[hybrid DFT (HSE06)] Be2HgZnS4 (Cm, no. 8): mean distance from the S site to its 4 nearest neighbours = 2.294 Å
[DFT (r2SCAN)] BeCdZn2S4 (Cm): mean distance from the S site to its 4 nearest neighbours = 2.338 Å